Simulation summary

Q: What does rev-vdW-DF2 give for the band of the antisymmetric N-H stretch of NH2 bonded to Hf (one mode per cell) at the reacting site after the step O-HfI3* + NH3 → O-HfI2(NH2)* + HI (earlier: HfI4 binds at O-H and loses I as HI) on Q³ α-cristobalite SiO2(101) surface (4.9 SiOH nm⁻²) (computational cell 1.6 nm² in area) (remark: not checked against measurements; the product may have lower forms)?
A: The surface-normal component of the infrared intensity per cell is 6.9 km/mol.

Q: What does r2SCAN on r2SCAN+rVV10 geometries give for a surface O atom (bonded to H and 2 Zn; 0.3 Å above the adsorbate-free surface's top heavy atom) beside intact adsorbed PH3 on hydroxylated wurtzite ZnO(0001) surface with 5.6 OH per nm² in bridge sites (θ = 0.92 nm⁻²) (remark: the slab has an unscreened polarization field; a bond of the surface opens)?
A: The ground-state q_Bader(O) is -1.26 e and the Bader charge of O with the core hole (hole charge included) is -0.82 e.